| Formula | Symmetry | Functional | Calculated bandgap [eV] |
|---|---|---|---|
| hexagonal CuLu<sub>3</sub>S<sub>7</sub>Si | P6<sub>3</sub>, hexagonal | HSE06 hybrid DFT | 3.1 |
| triclinic AgBiIn<sub>14</sub>La<sub>16</sub>O<sub>48</sub> | P1, triclinic | r²SCANh | 1.7 |